At the ωB97M-V//ωB97X-D3(BJ) level, gaseous ICN (name: cyanogen iodide) shows an I 5p character of the orbital vacated on vertical ionization of 79 %, a N 2p character of the orbital vacated on vertical ionization of 17 % and a r_rms of the orbital vacated on vertical ionisation of 1.8 Å.

At the ωB97M-V//ωB97X-D3(BJ) level, gaseous BH2I (name: iodoborane) shows an I 5p character of the orbital vacated on vertical ionization of 92 %, a H 1s character of the orbital vacated on vertical ionization of 8 % and a r_rms of the orbital vacated on vertical ionisation of 1.6 Å.

According to ωB97M-V//ωB97X-D3(BJ), gaseous SnH3I (name: trihydridoiodotin) has an I 5p character of the orbital vacated on vertical ionization of 93 %, a H 1s character of the orbital vacated on vertical ionization of 6 % and a r_rms of the orbital vacated on vertical ionisation of 1.7 Å.

According to ωB97M-V//ωB97X-D3(BJ), gaseous NbI5 (name: niobium pentaiodide) has an I 5p character of the orbital vacated on vertical ionization of 100 % and a r_rms of the orbital vacated on vertical ionisation of 2.6 Å.